DFT results

Measurements on Na3VO4 (cubic) find a density of 2.722 g/cm³. Na3VO4 in #62 was studied in r2SCAN, where its crystallographic density D_x equals 2.67 g/cm³, its energy relative to the most stable decomposition products equals 28 meV/atom and its atomization energy per atom equals 4.72 eV atom⁻¹.

The (010) surface of ZrIr2Zn in Cmcm was studied in r2SCAN, where its γ_surf equals 1.65 J/m^2.

Within r2SCAN, the (10-11) surface of ZrPtGa in #189 is found to have a γ_surf of 1.73 J/m^2.

Na3B4C2N2 in #8 was studied in a learned potential, on a structure that the potential relaxed and DFT didn't, where its equilibrium volume V_0 from ML force field relaxation only (no DFT relaxation) equals 15.96 Å^3/atom, its MLIP formation energy (MLIP-relaxed structure, no DFT relaxation) equals -0.438 eV atom⁻¹ and its ΔE_MLIP vs. competing phases (MLIP-relaxed, not DFT-relaxed) equals 149 meV/atom.

Within r2SCAN, Hf2Si3As in #63 is found to have a crystallographic density D_x of 8.43 g/cm³, an energy relative to the most stable decomposition products of 5 meV/atom, an atomization energy per atom of 5.60 eV atom⁻¹ and an electronic DOS g(E_F) of 0.20 per eV per atom.

TlAgMg24Cd6O32 in Cm was studied in r²SCANh, where its E_form equals -2.39 eV atom⁻¹.

Within r²SCAN+U, Sc2V2O7 in Fd-3m is found to have a G of 102 GPa and an elastic modulus of 265 GPa.

The (001) surface of Zn2ScTi2TaO10 in #57 was studied in r2SCAN, where its γ_surf equals 0.98 J/m^2.